Simulation summary

β-Ga2O3(010), hydroxylated, terminal OH 5.8 nm⁻², bridging OH 5.8 nm⁻², reaction O-H* + Sn(tBu)(NMe2)3 → O-Sn(tBu)(NMe2)2* + HNMe2 (first ligand exchange), 1.37 nm² surface cell; ωB97M-V//r2SCAN+rVV10 (remark: not checked against measurements); energy of adsorption before reaction, with negative values for bound states: -1.37 eV; energy of reaction from isolated reactants to isolated products, at the best site identified: -1.50 eV
uncovered monoclinic ZrO2(-111), reaction Hf(NEtMe)4 → Hf(NEtMe)3* + NEtMe* (dissociative adsorption), 1.33 nm² surface cell; HSE06-D3(BJ)//r2SCAN+rVV10 (remark: not checked against measurements; a more strongly bound state lies off this path); energy of adsorption before reaction, with negative values for bound states: -3.80 eV
F-terminated Si(111) with one F per top-layer Si atom, etch step (*Si)3Si• + CHF3(g) → (*Si)3SiF + CHF2(g) (the dangling bond taking F from CHF3), 1.15 nm² surface cell; HSE06-D3(BJ)//r2SCAN+rVV10 with a ωB97M-V cluster correction (remark: not checked against measurements); energy of adsorption before the reaction step (negative if bound): -0.17 eV; ΔE_rxn (separated reactants → separated products): -0.22 eV; energy of the adsorbed product state with respect to the separated reactants: -0.33 eV; reaction energy of the product desorption step: 0.11 eV
amorphous SiO2 surface bearing 4.1 Si-CH3 groups per square nanometer, etch step (*O)3Si(CH3) + HCl(g) → (*O)3SiCl + CH4(g) (HCl replacing CH3), Si site, reactant r(Si-O) = 1.61, 1.64, 1.66 Å and r(Si-C) = 1.84 Å, rupture of the 1.84 Å bond, A_cell = 1.45 nm²; HSE06-D3(BJ)//r2SCAN+rVV10 with a ωB97M-V cluster correction (remark: not checked against measurements; one patch of a glass that a learned potential made; one site of one small amorphous model); energy change on adsorption of the intact reactant (negative if bound): -0.37 eV
clean Si(001)-2×1, reaction SiH4(g) → SiH3* + H* (dissociative adsorption; SiH3 goes to the P atom and H to the Si atom) at the two atoms of one dimer (bare Si and bare P), 2.36 nm² cell; RPBE//r2SCAN+rVV10 (remark: not checked against measurements); energy of adsorption before reaction, with negative values for bound states: 0.24 eV; energy of reaction, from isolated reactants to product: -0.99 eV
chlorine-terminated Ge(110) surface, reaction H(g) + Cl* → HCl(g) (abstraction by a radical) at a surface Ge atom, 1.36 nm² surface cell; HSE06-D3(BJ)//r2SCAN+rVV10 (remark: not checked against measurements; includes the strain of a crowded layer); energy of adsorption before reaction, with negative values for bound states: 0.00 eV; ΔE_rxn from the separated reactants to the separated products: -1.29 eV; pre-desorption reaction energy, from separated reactants to adsorbed products: -1.60 eV; E_des (product): 0.32 eV
F-terminated wurtzite ZnO(10-10) with 11.9 F/nm², ligand transfer F* + SiBr4 → Br* + SiFBr3, which hands Br to a top Zn atom (originally bonded to 4 F and 1 O), 1.34 nm² surface cell; ωB97M-V//r2SCAN+rVV10 (remark: not checked against measurements; the surface is metastable, as it has a lower form); energy of adsorption before the reaction step (negative if bound): -0.60 eV; ΔE_rxn (separated reactants → separated products): -1.24 eV; energy of the adsorbed product state with respect to the separated reactants: -1.79 eV; reaction energy of the product desorption step: 0.55 eV
α-MoO3 (010), clean surface, ligand transfer O* + PCl3 → O-PCl2* + Cl*, which hands Cl to a top Mo atom (originally bonded to 6 O), 1.29 nm² surface cell; RPBE//r2SCAN+rVV10 (remark: not checked against measurements; an electron probably moves on adsorption; the adsorbed molecule has all but reacted; the slab may be too thin; the surface has already gained unpaired spins); energy of adsorption before the reaction step (negative if bound): -0.07 eV
fluorinated (-111) surface of monoclinic HfO2 with 18.3 F atoms per nm², ligand transfer F* + Al(CH3)3 → CH3* + AlF(CH3)2, which hands CH3 to a top Hf atom (originally bonded to 5 F and 3 O), 1.31 nm² surface cell; r2SCAN+rVV10 (remark: not checked against measurements; the starting site has a lower form; the surface is metastable, as it has a lower form); energy of adsorption before the reaction step (negative if bound): -0.80 eV; ΔE_rxn (separated reactants → separated products): 0.23 eV; energy of the adsorbed product state with respect to the separated reactants: -1.27 eV; reaction energy of the product desorption step: 1.50 eV
fluorine-terminated 4H-SiC(0001) with one Si-F bond per top-layer Si atom, etch step (*C)3SiF + HF(g) → (*C)2SiF2 + *CH (HF breaking the Si-C back bond), 0.98 nm² surface cell; RPBE//r2SCAN+rVV10 (remark: not checked against measurements; on the hexagonally stacked one of this polytype's two terraces); energy change on adsorption of the intact reactant (negative if bound): 0.03 eV; ΔE_rxn from isolated reactants to product: 1.99 eV
clean Mo(110), etch step CH3F(g) → CH3 (on 3 Mo) + F (on 3 Mo) (CH3F breaking its C-F bond), 1.12 nm² surface cell; r2SCAN+rVV10 (remark: not checked against measurements; its electronic state is in doubt); energy of adsorption before the reaction step (negative if bound): -0.46 eV
(100) HfF4 with one additional HfF4 unit, ligand transfer F* + SiCl4 → Cl* + SiFCl3, which hands Cl to the added Hf atom (originally bonded to 6 F), 1.52 nm² surface cell; rev-vdW-DF2//r2SCAN+rVV10 (remark: not checked against measurements); energy of adsorption before the reaction step (negative if bound): -0.38 eV; ΔE_rxn (separated reactants → separated products): -0.02 eV; energy of the adsorbed product state with respect to the separated reactants: -0.49 eV; reaction energy of the product desorption step: 0.48 eV; ΔE_r between separated reactants and separated products, surface in its lowest-lying structure found: -0.21 eV
Si(001)-(2×1):H surface, apart from the reacting sites, reaction B2H6(g) → BH3* + BH3(g) (dissociative adsorption; one BH3 stays on the Si atom) at the two atoms of one dimer (bare Si and bare As), 2.36 nm² surface cell; rev-vdW-DF2//r2SCAN+rVV10 (remark: not checked against measurements); energy of adsorption before reaction, with negative values for bound states: -0.22 eV; ΔE_rxn from the separated reactants to the separated products: 1.06 eV
bare Si0.5Ge0.5(100), with buckled dimers (p(2×2)), etch step CCl4(g) → CCl2 (near the surface, with no covalent bond to it) + Cl (on 1 Ge) + Cl (on 1 Si) (CCl4 breaking its C-Cl bond), 1.22 nm² cell; rev-vdW-DF2//r2SCAN+rVV10 (remark: not checked against measurements; one random arrangement of the alloy); energy change on adsorption of the intact reactant (negative if bound): -0.44 eV; ΔE_rxn from isolated reactants to product: -1.40 eV
NH2/H-terminated AlN(10-10) (one NH2 per surface Al, one H per surface N), reaction N-AlMe(OiPr)* + NH2 → N-Al(OiPr)(CH2)* + NH3 (hydrogen abstraction by a radical; following N-H* + AlMe2(OiPr) → N-AlMe(OiPr)* + CH4; the grafted Al is bonded to one N and one NH2 of the surface), 0.93 nm² supercell; r2SCAN+rVV10 (remark: not checked against measurements; no other adsorption site was searched); energy change on reactant adsorption (adsorbed minus separated): -0.22 eV
hydrogen-terminated Ge(111) surface, reaction Cl(g) + H* → HCl(g) (abstraction by a radical) at a surface Ge atom, 1.25 nm² surface cell; HSE06-D3(BJ)//r2SCAN+rVV10 (remark: not checked against measurements); energy of adsorption before reaction, with negative values for bound states: -1.39 eV; ΔE_rxn from the separated reactants to the separated products: -1.19 eV; pre-desorption reaction energy, from separated reactants to adsorbed products: -1.49 eV; E_des (product): 0.30 eV